Q: What does DFT (r2SCAN) give for silica (SiO2) (Cmc2_1)?
A: The dE_g/dP is 94.5 meV/GPa, the calculated band-gap deformation potential dE_g/d ln V is -2.43 eV, the calculated direct band gap deformation potential ∂Eg,dir/∂ln V is -2.58 eV and the K is 25.7 GPa.
As measured, SiO2 (amorphous, fused quartz) has a bulk modulus of 36.5 GPa.

Task: estimate the r²SCAN+rVV10 result for Mn2S6Ti (P-3m1).
Answer: dE_g/dP -166 meV/GPa, calculated band-gap deformation potential dE_g/d ln V 4.85 eV, logarithmic volume derivative of the magnetic moment 0.27 and K 29.2 GPa

Task: estimate the r²SCAN+rVV10 result for silver antimony selenide (AgSbSe2) (C2/c).
Answer: dE_g/dP -206 meV/GPa, calculated band-gap deformation potential dE_g/d ln V 4.53 eV and K 22.0 GPa

Task: estimate the DFT (r2SCAN) result for KMo2O8Y (Pbcn).
Answer: dE_g/dP -0.5 meV/GPa, calculated band-gap deformation potential dE_g/d ln V 0.01 eV, calculated direct band gap deformation potential ∂Eg,dir/∂ln V 0.01 eV and K 30.2 GPa

Task: estimate the r²SCAN+rVV10 result for S2Se2Sn3 (C2/m).
Answer: dE_g/dP -118 meV/GPa, calculated band-gap deformation potential dE_g/d ln V 3.49 eV, calculated direct band gap deformation potential ∂Eg,dir/∂ln V 2.07 eV and K 29.7 GPa

Task: estimate the DFT (r2SCAN) result for Ca3O8Ta2 (C2/c).
Answer: dE_g/dP 4.5 meV/GPa, calculated band-gap deformation potential dE_g/d ln V -0.49 eV, calculated direct band gap deformation potential ∂Eg,dir/∂ln V -0.55 eV and K 109 GPa

Task: estimate the DFT (r2SCAN) result for half-Heusler GeNiTi.
Answer: dE_g/dP 5.9 meV/GPa, calculated band-gap deformation potential dE_g/d ln V -0.94 eV, calculated direct band gap deformation potential ∂Eg,dir/∂ln V -0.61 eV and K 160 GPa

Task: estimate the r²SCAN+rVV10 result for P4SiSr4 (P4_2/nmc).
Answer: dE_g/dP -27.9 meV/GPa, calculated band-gap deformation potential dE_g/d ln V 1.48 eV, calculated direct band gap deformation potential ∂Eg,dir/∂ln V 1.42 eV and K 53.2 GPa

Task: estimate the DFT (r2SCAN) result for BiSnF5 (Cm).
Answer: dE_g/dP -52.6 meV/GPa, calculated band-gap deformation potential dE_g/d ln V 1.23 eV, calculated direct band gap deformation potential ∂Eg,dir/∂ln V 1.59 eV and K 23.3 GPa

Task: estimate the r²SCAN+rVV10 result for guanidinium tribromocadmate (CdCN3H6Br3) (C2/c).
Answer: dE_g/dP -9.9 meV/GPa, calculated band-gap deformation potential dE_g/d ln V 0.15 eV, calculated direct band gap deformation potential ∂Eg,dir/∂ln V 0.14 eV and K 14.8 GPa

Task: estimate the DFT (r2SCAN) result for ZnSnF6 (P-31c).
Answer: dE_g/dP 4.4 meV/GPa, calculated band-gap deformation potential dE_g/d ln V -0.16 eV, calculated direct band gap deformation potential ∂Eg,dir/∂ln V -0.16 eV and K 36.1 GPa

Task: estimate the r²SCAN+U result for BF5Fe (C2/c).
Answer: dE_g/dP 37.0 meV/GPa, calculated band-gap deformation potential dE_g/d ln V -0.71 eV, calculated direct band gap deformation potential ∂Eg,dir/∂ln V -0.70 eV, logarithmic volume derivative of the magnetic moment 0.00 and K 19.2 GPa